## KNa2Mg2F7 (I4/mmm, No. 139)
r2SCAN+rVV10 results
shear elastic modulus: 41 GPa
Young modulus: 103 GPa

## KTaO2 (P6_3/mmc, No. 194)
r2SCAN results
shear elastic modulus: 104 GPa
Young modulus: 258 GPa

## LiMg2Al9Sb8Te4 (I222, No. 23)
r2SCAN+rVV10 results
shear elastic modulus: 24 GPa
Young modulus: 61 GPa

## SrMnO3 (strontium manganite) (Pm-3m, No. 221)
r2SCAN results
shear elastic modulus: 127 GPa
Young modulus: 313 GPa

## SiB4CP4 (Cm)
r2SCAN+rVV10 results
shear elastic modulus: 179 GPa
Young modulus: 403 GPa

## BiInO4 (P2/c)
r2SCAN+rVV10 results
shear elastic modulus: 59 GPa
Young modulus: 157 GPa

## Tl(IO3)(SeO4) (P1, No. 1)
r2SCAN+rVV10 results
shear elastic modulus: 17 GPa
Young modulus: 43 GPa

## Ti11Ta7Sn9C12 (P31m, No. 157)
r2SCAN results
shear elastic modulus: 98 GPa
Young modulus: 244 GPa

## BaY2Hf4S12 (C2/m, No. 12)
r2SCAN+rVV10 results
shear elastic modulus: 24 GPa
Young modulus: 59 GPa

## MoGeSi (Cmcm, No. 63)
r2SCAN results
shear elastic modulus: 171 GPa
Young modulus: 398 GPa

## CrMn5RhIr5Pd (P4/mmm, No. 123)
r2SCAN results
shear elastic modulus: 132 GPa
Young modulus: 326 GPa

## Ca3ZnO4 (P3121)
r2SCAN results
shear elastic modulus: 71 GPa
Young modulus: 177 GPa